TASK on r2SCAN geometries gives Zn2SnO4 (P4122) with Sb on 12.5% of the Zn sites (3.1×10²¹ cm⁻³) (periodic array of neutral dopants, site beside 4 O, at the undoped r2SCAN lattice, site symmetry 2, no spin-orbit coupling) (remark: not checked against measurements) a computed Sb s gap-level centroid, E − E_VBM of 1.20 eV, a computed bottom of the Sb s level in the gap, above the valence band edge of 0.51 eV, a computed top of the Sb s level in the gap above the valence band edge of 1.60 eV, an occupancy of the Sb s gap level of 100 % and a Sb share of the in-gap Sb s level of 30 %.